Computed values

IrO2 (100) grown on body-centered cubic W (110) by r2SCAN+rVV10 => separation work 5.02 J/m^2, shortest film–substrate distance 2.03 angstrom, ΔΦ (IrO2 relative to W) 1.16 eV
RuAl (110)/polar orthorhombic hafnia-structured ZrO2 (100) interface by r2SCAN+rVV10 with HSE06 band edges => electron injection barrier 1.65 eV
2D heterostructure WS2/PtSeTe by r2SCAN+rVV10 with HSE06 band edges (remark: this method failed a lab check: barrier for holes) => valence band offset (PtSeTe relative to WS2) 0.954 eV
P4/nmm AcOCl(001) on Cmcm Sr3Sn2O7(100) by r2SCAN+rVV10 => separation work 0.506 J/m^2, shortest film–substrate distance 2.93 angstrom, interface dipole 0.614 eV
CuBr (110) on a GaP (110) substrate by r2SCAN+rVV10 with HSE06 band edges => valence band offset (CuBr relative to GaP) -0.172 eV, conduction band offset (CuBr relative to GaP) -0.197 eV
Fe8Co2Ga in C2/m, no. 12 by r²SCAN => ΔHf -0.09 eV atom⁻¹
Ba3P4 (010) grown on Sr2NI (0001) by r2SCAN+rVV10 => separation work 0.289 J/m^2, shortest film–substrate distance 3.39 angstrom, interface dipole -0.687 eV
CaZn2As2 (0001) on a KCuO2 (010) substrate, lattice match 3 by r2SCAN+rVV10 with HSE06 band edges => valence band offset (CaZn2As2 relative to KCuO2) 0.434 eV, conduction band offset (CaZn2As2 relative to KCuO2) -1.29 eV
TlAgTe (001) on a MgS (100) substrate by r2SCAN+rVV10 with HSE06 band edges => valence band offset (TlAgTe relative to MgS) 1.70 eV, conduction band offset (TlAgTe relative to MgS) -1.26 eV
PdSe2 on MoSSe by r2SCAN+rVV10 with HSE06 band edges => conduction band offset (PdSe2 relative to MoSSe) -0.0487 eV
CuCdGaS3 in C222_1, no. 20 by r²SCAN => electronic contribution to the dielectric constant from r2SCAN 6.92
amorphous Al2O3 with a Pb3Tc overlayer by r²SCAN (remark: a learned potential made the glass; this method failed a lab check: effective work function on HfO₂) => metal gate effective work function 4.11 eV
Fe (110)/KCl (001) interface by r2SCAN+rVV10 with HSE06 band edges => electron injection barrier 2.38 eV
amorphous Ho0.7Si0.3O1.65 on GaN by r2SCAN with hybrid band edges (remark: a learned potential made the glass; this method failed a lab check: barrier for electrons; 4f levels left out) => electron tunneling barrier 2.13 eV
Bi2O2Se (103) grown on Ge (110) by r2SCAN+rVV10 => separation work 1.09 J/m^2, shortest film–substrate distance 1.82 angstrom, interface dipole -0.636 eV
NbSi2 (10-10)/NaInSe2 (10-14) interface by r2SCAN+rVV10 with HSE06 band edges (remark: this method failed a lab check: a barrier's change between two metals on one substrate) => electron injection barrier 0.150 eV, hole injection barrier 1.63 eV
F-43m ZnSe(110) on Fddd RuAl2(111), fit 3 by r2SCAN+rVV10 => separation work 1.31 J/m^2, shortest film–substrate distance 2.35 angstrom, interface dipole 0.307 eV
2D heterostructure MoSe2/GeSe by HSE06 with r2SCAN's spin-orbit shift => calculated band gap Eg of GeSe 1.82 eV, calculated band gap Eg of MoSe2 1.79 eV
ZrN (100)–HfSe2 monolayer interface by r2SCAN+rVV10 => Wad (unrelaxed) 1.48 J/m^2, vertical separation dz at the interface 2.82 angstrom, WF of the contact 2.20 eV, vacuum-level shift ΔE_vac upon sheet adsorption 2.54 eV
Sr5Si3–Si (110) interface by r2SCAN with HSE06 band edges => electron injection barrier 0.453 eV, hole injection barrier 0.666 eV
GaSe (0001) (P6_3/mmc) on a Sb2Te3 (0001) substrate by r2SCAN+rVV10 with HSE06 band edges => valence band offset (GaSe relative to Sb2Te3) -0.650 eV, conduction band offset (GaSe relative to Sb2Te3) 0.932 eV
Bi (01-12) grown on Ba3V2O8 (0001) by r2SCAN+rVV10 => shortest film–substrate distance 3.58 angstrom, interface dipole 0.907 eV
Ni3S2 (01-12)/CsCl (110) interface by r2SCAN+rVV10 with HSE06 band edges (remark: this method failed a lab check: a barrier's change between two metals on one substrate) => electron injection barrier 2.84 eV, hole injection barrier 3.75 eV
CrN (100) on a Zn2SnO4 (001) [spinel (100)] substrate by r2SCAN+rVV10 with HSE06 band edges => valence band offset (CrN relative to Zn2SnO4) 1.79 eV, conduction band offset (CrN relative to Zn2SnO4) 0.597 eV